Calculated properties

crystal, case, method, remark, result
"the aqueous cleavage of the Si-C bond of Si(OH)3-CH2F (a cluster model of a low-k film, as made or after a plasma) by HF", "3 further explicit waters, etchant at 1 mol/L, an alternative to the lowest path found, associative path", r2SCAN-D4/SMD//B3LYP-D4, this method missed its lab check, Gibbs energy of activation at 25 °C taken as the largest increase from the reactants or any preceding minimum 136.3 kJ mol⁻¹
Si–Si bond of the Si cluster Si(SiH3)3–SiH3 oxidized by aqueous CH3C(O)OOH in the presence of HF, "3 explicit H2O added, c(etchant) = 1 mol/L, etchant parts already associated, alternative path other than the lowest, one-step oxidation", LC-ωPBE-D3(BJ)/SMD//B3LYP-D4, this method missed its lab check; a structure keeps a stray imaginary mode, Gibbs energy of activation at 25 °C taken as the largest increase from the reactants or any preceding minimum 133.3 kJ mol⁻¹
the aqueous cleavage of the Si-N bond of Si(OSiH3)3-NHSiH3 (a cluster model of silicon oxynitride) by HF2⁻ with NH4⁺, "3 further explicit waters, etchant at 1 mol/L, its parts already together, associative path", LC-ωPBE-D3(BJ)/SMD//B3LYP-D4, this method missed its lab check; ωB97M-V's Si-N barriers are far below those from measured etch rates, Gibbs energy of activation at 25 °C taken as the largest increase from the reactants or any preceding minimum 53.4 kJ mol⁻¹; log10 of the per-bond transition state theory rate in s⁻¹ at 25 °C with 1 M preformed etchant complex 3.4
wet-etch reaction in which aqueous HF2⁻ breaks the Si-Si bond of silicon modeled as a SiH2(SiH3)-SiH3 cluster, "no additional explicit H2O molecules, 1 mol/L etchant, associative route", DLPNO-CCSD(T)/CBS//B3LYP-D4 plus ωB97M-V/SMD solvation, this method missed its lab check; with so few waters the barrier may be far off, Gibbs energy of activation at 25 °C taken as the largest increase from the reactants or any preceding minimum 82.7 kJ mol⁻¹; log10 of the reaction rate per bond in 1/s from the Eyring equation at 25 °C with 1 M etchant -1.7
H3PO4 attack on a Si(OSiH3)(OH)2-OSiH3 cluster representing SiO2 with Si–O bond rupture in aqueous medium, "microsolvated by 4 extra waters, 1 mol/L etchant, associative route", ωB97M-V/SMD//B3LYP-D4, this method missed its lab check, "Gibbs energy of activation at 25 °C taken as the largest increase from the reactants or any preceding minimum 67.8 kJ mol⁻¹; log10 of the reaction rate per bond in 1/s from the Eyring equation at 25 °C with 1 M etchant 0.9; log k_2 (Eyring, per bond, k_2 in M⁻¹ s⁻¹, 25 °C, infinite dilution) 0.9"
the aqueous cleavage of the Ti-O bond of TiF3-OTi(OH)3 (a cluster model of TiO2) by HF2⁻, "3 further explicit waters, etchant at 1 mol/L, an alternative to the lowest path found, a path on which the metal first binds the new group", PBE0-D3(BJ)/SMD//B3LYP-D4, "this method missed its lab check; the metal has fewer neighbors than in many solids, so may react far more easily than its film; the metal may hold too few waters; ωB97M-V's barriers on metals are below measured ones; forms with a further bridge, which can be much lower, were left out", Gibbs energy of activation at 25 °C taken as the largest increase from the reactants or any preceding minimum 70.1 kJ mol⁻¹
cleavage of the Zr–O bond by aqueous F⁻ in the Zr(OH)3-OZr(OH)3 cluster model of ZrO2, "4 additional explicit water molecules, 1 M etchant, pathway in which the metal first binds the incoming group", PBE0-D3(BJ)/SMD//B3LYP-D4, "this method missed its lab check; the metal has fewer neighbors than in many solids, so may react far more easily than its film; the metal may hold too few waters; ωB97M-V's barriers on metals are below measured ones; forms with a further bridge, which can be much lower, were left out", Gibbs energy of activation at 25 °C taken as the largest increase from the reactants or any preceding minimum 51.1 kJ mol⁻¹; log10 of the reaction rate per bond in 1/s from the Eyring equation at 25 °C with 1 M etchant 3.8
"hydrolysis of Si(OH)3-OSi(CH3)3 at the Si-O bond by H2O with H3PO4 as helper, in water (cluster model of a silylated oxide or low-k film)", "microsolvated by 3 extra waters, 1 mol/L etchant, associative route", ωB97M-V/SMD//B3LYP-D4, this method missed its lab check, "Gibbs energy of activation at 25 °C taken as the largest increase from the reactants or any preceding minimum 82.2 kJ mol⁻¹; log10 of the reaction rate per bond in 1/s from the Eyring equation at 25 °C with 1 M etchant -1.6; log k_2 (Eyring, per bond, k_2 in M⁻¹ s⁻¹, 25 °C, infinite dilution) -1.6"
"In-N bond cleavage of InF2(H2O)-NHIn(OH)2(H2O) by aqueous H2O2 on a path conserving the O-O bond of H2O2, with InF2(H2O)-NHIn(OH)2(H2O) a cluster model of InN", "3 additional explicit water molecules, 1 M etchant, alternative to the lowest pathway found, incoming group binds to the metal first", ωB97M-V/SMD//B3LYP-D4, "this method missed its lab check; the metal has fewer neighbors than in many solids, so may react far more easily than its film; the metal may hold too few waters; ωB97M-V's barriers on metals are below measured ones; forms with a further bridge, which can be much lower, were left out", Gibbs energy of activation at 25 °C taken as the largest increase from the reactants or any preceding minimum 72.7 kJ mol⁻¹
"Si–Si bond breaking in SiH3–SiH3 by the F⁻ ion in aqueous medium, a molecular cluster model of silicon", "microsolvated by 2 extra waters, 1 mol/L etchant, associative route", ωB97M-V/SMD//B3LYP-D4, "this method missed its lab check; rough, as its top isn't a saddle", "Gibbs energy of activation at 25 °C taken as the largest increase from the reactants or any preceding minimum 71.1 kJ mol⁻¹; log10 of the reaction rate per bond in 1/s from the Eyring equation at 25 °C with 1 M etchant 0.3; log k_2 (Eyring, per bond, k_2 in M⁻¹ s⁻¹, 25 °C, infinite dilution) 0.3"
Ti–O bond cleavage in Ti(OH)3-OTi(OH)3 (a cluster model of TiO2) by OH⁻ in aqueous solution, "without additional explicit water molecules, etchant 1 mol L⁻¹, hydrolysis route", ωB97M-V/SMD//B3LYP-D4, "this method missed its lab check; the metal has fewer neighbors than in many solids, so may react far more easily than its film; the metal may hold too few waters; with so few waters the barrier may be far off; ωB97M-V's barriers on metals are below measured ones; forms with a further bridge, which can be much lower, were left out", Gibbs energy of activation at 25 °C taken as the largest increase from the reactants or any preceding minimum 31.2 kJ mol⁻¹; log10 of the reaction rate per bond in 1/s from the Eyring equation at 25 °C with 1 M etchant 7.3
the aqueous cleavage of the Si-O bond of SiH2(GeH3)-OH (a cluster model of SiGe) by OH⁻, "3 further explicit waters, etchant at 1 mol/L, associative path", DLPNO-CCSD(T)/CBS//B3LYP-D4 plus ωB97M-V/SMD solvation, this method missed its lab check, Gibbs energy of activation at 25 °C taken as the largest increase from the reactants or any preceding minimum 65.5 kJ mol⁻¹; log10 of the reaction rate per bond in 1/s from the Eyring equation at 25 °C with 1 M etchant 1.3
"scission of the Hf–O linkage in Hf(OH)3–OY(OH)2(H2O) (cluster representing doped or mixed HfO2) by H2O2 in water, with no O–O cleavage of the etchant", "3 additional explicit water molecules, 1 M etchant, alternative to the lowest pathway found, incoming group binds to the metal first", LC-ωPBE-D3(BJ)/SMD//B3LYP-D4, "this method missed its lab check; the metal has fewer neighbors than in many solids, so may react far more easily than its film; the metal may hold too few waters; ωB97M-V's barriers on metals are below measured ones; forms with a further bridge, which can be much lower, were left out", Gibbs energy of activation at 25 °C taken as the largest increase from the reactants or any preceding minimum 67.6 kJ mol⁻¹
"the aqueous cleavage of the Si-O bond of SiF-O at a corner of the cube Si8O12, whose other corners bear H (a cluster model of SiO2) by F⁻", "3 further explicit waters, etchant at 1 mol/L, associative path", ωB97M-V/SMD//B3LYP-D4, this method missed its lab check, "Gibbs energy of activation at 25 °C taken as the largest increase from the reactants or any preceding minimum 66.0 kJ mol⁻¹; log10 of the reaction rate per bond in 1/s from the Eyring equation at 25 °C with 1 M etchant 1.2; log k_2 (Eyring, per bond, k_2 in M⁻¹ s⁻¹, 25 °C, infinite dilution) 1.2"
the aqueous cleavage of the Si-O bond of Si(OSiH3)F2-OSiH3 (a cluster model of SiO2) by OH⁻, "6 further explicit waters, etchant at 1 mol/L, an alternative to the lowest path found, associative path", r2SCAN-D4/SMD//B3LYP-D4, this method missed its lab check, Gibbs energy of activation at 25 °C taken as the largest increase from the reactants or any preceding minimum 59.6 kJ mol⁻¹
the aqueous cleavage of the Si-O bond of Si(OH)3-OH by H3PO4, "2 further explicit waters, etchant at 1 mol/L, associative path", PBE0-D3(BJ)/SMD//B3LYP-D4, this method missed its lab check, Gibbs energy of activation at 25 °C taken as the largest increase from the reactants or any preceding minimum 50.3 kJ mol⁻¹; log10 of the reaction rate per bond in 1/s from the Eyring equation at 25 °C with 1 M etchant 4.0